DFT results

Formula & Symmetry & Case & Method & Remark & Result \\
\hline
Cu2Ga2STe3 & #5 & - & HSE06 hybrid DFT & - & d_min(Cu–first shell) 2.320 Å; longest center-to-vertex distance in the Cu coordination polyhedron 2.637 Å \\
PdCu2 & C2/m & - & r2SCAN meta-GGA & - & d_min(Cu–first shell) 2.552 Å; longest center-to-vertex distance in the Cu coordination polyhedron 2.694 Å \\
barium copper oxide BaCu3O4 & #65 & uniaxial ε_[001] = +4.5%, ε⊥ = 0 & r2SCAN meta-GGA & doubtful: two programs disagree under PBEsol & d_min(Cu–first shell) 1.921 Å \\
rhodium copper telluride RhCuTe4 & #10 & - & r2SCAN meta-GGA & - & d_min(Cu–first shell) 2.579 Å; longest center-to-vertex distance in the Cu coordination polyhedron 3.106 Å \\